1. La7AcZr6N14 (space group No. 148), (3-1-24) surface plane: r²SCAN surface energy σ 0.85 J/m2
2. HgCd2O2(OH)Cl (space group No. 12), (001) surface plane: r2SCAN+rVV10 ionisation potential from a semi-local functional 8.01 eV, semilocal EA 6.52 eV